Simulation summary

1. MgGeSb2 (space group I-42d): r2SCAN+rVV10 volume per atom 31.0 Å^3/atom
2. RhSbO4 (space group I41md): r2SCANh E_form -1.34 eV/atom
3. MgN2O4Zr3 (space group P1): AFQMC on cohesion (with the RPA's size correction) E_coh (AFQMC) 6.90 eV/atom, relative correlation contribution to the cohesive energy 34 %
4. InN2Sc2 (space group R3m): DFT-r2SCAN ρ_calc 5.07 g/cm^3, E_hull (compound itself excluded from the hull) 335 meV per atom, crystal binding energy relative to isolated atoms 5.42 eV/atom, electronic density of states at the Fermi level N(EF) 0.13 per eV per atom
5. LaMo3N5 (space group P4/mmm): DFT-r2SCAN net magnetization 0.00 Bohr magnetons per atom
6. orthorhombic perovskite O3PbSr: an optimally tuned hybrid (PBE-based, with a spin-orbit correction) offset of the lowest direct gap above the band gap, calculated with the optimally tuned hybrid 0.00 eV
7. In3N5Y2 (space group P3m1): DFT-r2SCAN volume per atom 15.2 Å^3/atom
8. AlGeBi (space group Pmm2): r2SCAN+rVV10 volume per atom 23.4 Å^3/atom
9. Be4P2Te (space group P42/nmc): DFT-HSE06 calculated minimum direct band gap 1.30 eV
10. Be7O4N2 (space group P63/mmc): DFT-HSE06 calculated minimum direct band gap 6.70 eV
11. AgBiSeTe (space group R3m): r2SCAN+rVV10 ρ_calc 8.16 g/cm^3, E_hull (compound itself excluded from the hull) 24 meV per atom, crystal binding energy relative to isolated atoms 2.98 eV/atom
12. C3Mn4Sc (space group P4/mmm), double counting: fixed, bands: pbesol, kelvin: 600: PBEsol+DMFT at 600 K with a fixed double counting magnetic-ion character at the poorer band edge in DMFT, set to 0 if gapless or if a wide band determines the gap 0.00 %
13. HfO8Pb5 (space group P2/m): r2SCAN+rVV10 net magnetization 0.00 Bohr magnetons per atom
14. HgCd2BeTe4 (space group Cmc21): r2SCAN+rVV10 E_form -0.39 eV/atom
15. Cu2O4Si (space group I-42m): r2SCAN+U (remark: not an altermagnet) transport spin polarization for the optimal current direction 0.00 %, maximum altermagnetic spin splitting 0.00 eV, average altermagnetic (AM) splitting of opposite-spin bands 0.000 eV
16. ClLi (space group I-43d): r2SCAN+rVV10 bulk elastic modulus 29 GPa [expt.: ClLi (Fm-3m): bulk modulus 32.4 GPa]
17. Mo2Si2V (space group P4/mbm): DFT-r2SCAN volume per atom 14.0 Å^3/atom
18. Pt3Zn5Sn2 (space group R-3m): DFT-r2SCAN net magnetization 0.00 Bohr magnetons per atom
19. Fe17O32Rb14 (space group R32): r2SCAN+U ρ_calc 4.12 g/cm^3
20. Ag3CdFe3F14 (space group R-3m): DFT-r2SCAN volume per atom 14.7 Å^3/atom
21. LaN4Ta5 (space group P21/m): DFT-r2SCAN net magnetization 0.00 Bohr magnetons per atom
22. Mn3Pd (space group R-3m): DFT-r2SCAN ρ_calc 7.68 g/cm^3, E_hull (compound itself excluded from the hull) 31 meV per atom, crystal binding energy relative to isolated atoms 3.70 eV/atom, electronic density of states at the Fermi level N(EF) 0.49 per eV per atom
23. Sb4Te3 (space group R-3m): r2SCAN+rVV10 ρ_calc 6.41 g/cm^3, E_hull (compound itself excluded from the hull) 6 meV per atom, crystal binding energy relative to isolated atoms 2.76 eV/atom, electronic density of states at the Fermi level N(EF) 0.03 per eV per atom
24. ordered Ba0.4Sr0.6O (space group R-3m): DFT-r2SCAN volume per atom 18.8 Å^3/atom